| Formula | Space group | System | Functional | Remark | Calculated minimum vertical band gap [eV] |
|---|---|---|---|---|---|
| Sr2SnO2S2 | C2/m | (010) surface, 7.6 Å film | HSE06 hybrid DFT | - | 3.123 |
| PbAl2TiO6 | C2/c | (001) surface plane, film thickness 8.3 Å | HSEsol+SOC | - | 3.542 |
| Na2TiTeO6 | R-3 | (11-20) surface plane, film thickness 10.8 Å | N12 | - | 2.054 |
| Pb3SnSe2Te2 | Cm | (010) surface plane, film thickness 11.0 Å | HSE06 hybrid DFT | - | 0.968 |
| Cs3IrH6 | Fm-3m | (110) surface plane, film thickness 9.5 Å | DFT-LDA | - | 1.439 |
| Ag2HgGeS3Te | Cm | (010) surface plane, film thickness 12.0 Å | HISS | - | 2.204 |
| ZnBi2F12 | P-1 | - | HISS+SOC | - | 5.219 |
| KAg3Te2 | C2/m | (110) surface plane, film thickness 8.6 Å | HSE06 hybrid DFT | - | 1.601 |
| HfAuN | R-3m | (11-20) surface plane, film thickness 10.5 Å | GGA-PBEsol | doubtful: the gap is so narrow that the bands may be crossed or inverted | 0.031 |
| CsPdTe | C2/m | (010) surface plane, film thickness 9.1 Å | HSE06 hybrid DFT | - | 0.560 |
| HgZnSe2 | Pna21 | (100) surface plane, film thickness 7.2 Å | HSE06 hybrid DFT | - | 1.901 |
| GaAl4N2P3 | I-4m2 | (100) surface plane, film thickness 7.2 Å | HSE06 hybrid DFT | - | 1.269 |